Calculations on the (100) facet of Ag2ZnIn (I4/mmm) (film thickness 4.1 Å) with r2SCAN+SOC (remark: doubtful) yield a D(E) averaged from about 0.2 eV below to about 0.2 eV above EF of 0.436 states/eV per atom. Calculations on the (11-20) surface of Nb4AlGeC2 (P-6m2) (6.3 Å film) with r2SCAN+D3(BJ)-ATM (remark: doubtful) yield a D(E) averaged from about 0.2 eV below to about 0.2 eV above EF of 0.499 states/eV per atom. Calculations on HfPdCu (P4/mmm) with GGA-PBEsol yield a D(E) averaged from about 0.2 eV below to about 0.2 eV above EF of 0.481 states/eV per atom, a GH of 59.04 GPa, a Young's modulus (Voigt–Reuss–Hill average) of 158.7 GPa, a C11 of 200.1 GPa, a C12 of 164.9 GPa and a C13 of 124.5 GPa. With GGA-PBEsol, we obtain for Ti3Ir2In3 (P-62m) a D(E) averaged from about 0.2 eV below to about 0.2 eV above EF of 0.454 states/eV per atom, a GH of 75.16 GPa, a Young's modulus (Voigt–Reuss–Hill average) of 193.7 GPa, a C11 of 255.6 GPa, a C12 of 122.5 GPa and a C13 of 88.01 GPa.